Computed values

At the WC level, chalcopyrite CuGaSe2 shows a lowest zone-center optical phonon frequency (negative if imaginary) of 48.67 cm-1.
According to PET-MAD-S 1.6 (machine-learned potential), CdZn6Se3Te4 (space group R3m) has a lowest zone-center optical phonon frequency (negative if imaginary) of 22.78 cm-1.
According to PBEsol, the silver gallium telluride AgGaTe2 (space group I-42d) has a lowest zone-center optical phonon frequency (negative if imaginary) of 31.15 cm-1.
At the r2SCAN level, Ge2Bi2SeTe4 (space group Cm) shows a lowest zone-center optical phonon frequency (negative if imaginary) of -57.50 cm-1.
According to LDA, Al3PAs2 (space group P3m1) has a lowest zone-center optical phonon frequency (negative if imaginary) of 68.21 cm-1.
At the PET-OMat-S+D3(BJ) (machine-learned potential) level, Al2SeS (space group P-6m2) (+1.6% biaxial strain parallel to (0001)) shows a lowest zone-center optical phonon frequency (negative if imaginary) of 10.52 cm-1.
According to PET-MAD-S 1.6+D3(BJ) (machine-learned potential), a sheet of zirconium selenide ZrSe2 (uniaxially strained in-plane by +6%, normal to a shortest lattice vector) has a lowest zone-center optical phonon frequency (negative if imaginary) of 97.65 cm-1.
At the MACE-MPA-0 (machine-learned potential) level, the yttrium scandium indium nitride YSc2In2N5 (space group R-3m) shows a lowest zone-center optical phonon frequency (negative if imaginary) of 66.11 cm-1.
At the MACE-MPA-0 (machine-learned potential) level, Ga5N2P2As (space group I-4m2) shows a lowest zone-center optical phonon frequency (negative if imaginary) of 54.91 cm-1.
At the PBE level, C15 TaV2 (space group Fd-3m) (+3.6% biaxial strain in the (001) plane, other dimensions held) shows a lowest zone-center optical phonon frequency (negative if imaginary) of 105.6 cm-1.
At the SevenNet-0 (machine-learned potential) level, InBN2 (space group P3m1) shows a lowest zone-center optical phonon frequency (negative if imaginary) of -88.39 cm-1.
According to PET-OMAD-S (machine-learned potential), the gallium aluminum arsenide Ga2AlAs3 (space group Imm2) ([010] axis strained uniaxially by +2%) has a lowest zone-center optical phonon frequency (negative if imaginary) of 72.73 cm-1.
At the PBE level, the cadmium zinc telluride CdZnTe2 (space group P3m1) (-2.4% biaxial strain in (0001), no Poisson relaxation) shows a lowest zone-center optical phonon frequency (negative if imaginary) of 30.98 cm-1.
According to PBEsol, sinoite (Si2N2O) (-1% biaxial strain parallel to (010)) has a lowest zone-center optical phonon frequency (negative if imaginary) of 184.1 cm-1.
According to PET-OMat-S (machine-learned potential), the cobalt iridium nickel arsenide Co2IrNiAs2 (space group P-62m) has a lowest zone-center optical phonon frequency (negative if imaginary) of -30.08 cm-1.
At the MACE-MPA-0 (machine-learned potential) level, the lutetium aluminum hafnium oxide LuAlHfO5 (space group Amm2) shows a lowest zone-center optical phonon frequency (negative if imaginary) of -69.98 cm-1.
According to PET-OMAD-S+D3(BJ) (machine-learned potential), HfSSe (space group P3m1) (-1% biaxial strain parallel to (0001)) has a lowest zone-center optical phonon frequency (negative if imaginary) of 113.5 cm-1.
At the PET-OMat-S (machine-learned potential) level, In3PAsSb (space group Imm2) shows a lowest zone-center optical phonon frequency (negative if imaginary) of 41.22 cm-1.
At the MACE-MPA-0 (machine-learned potential) level, the lithium aluminum hafnium oxide LiAlHf2O6 (space group P4/mmm) shows a lowest zone-center optical phonon frequency (negative if imaginary) of -332.5 cm-1.
At the PBEsol level, the niobium nitride NbN (space group I41md) shows a lowest zone-center optical phonon frequency (negative if imaginary) of 220.4 cm-1.
At the LDA level, the molybdenum tantalum sulfide MoTaS4 (space group P-6m2) shows a lowest zone-center optical phonon frequency (negative if imaginary) of 34.21 cm-1.
At the MACE-MPA-0 (machine-learned potential) level, the Fe-Sn-Pb compound Fe2SnPb (space group P-6m2) shows a lowest zone-center optical phonon frequency (negative if imaginary) of 48.65 cm-1.
According to MACE-MPA-0 (machine-learned potential), Pt2GeSi (space group P21/m) has a lowest zone-center optical phonon frequency (negative if imaginary) of 29.92 cm-1.
At the PBEsol level, fluorite-type LaH2 (space group Fm-3m) ([001] axis strained uniaxially by +0.75%) shows a lowest zone-center optical phonon frequency (negative if imaginary) of 835.7 cm-1.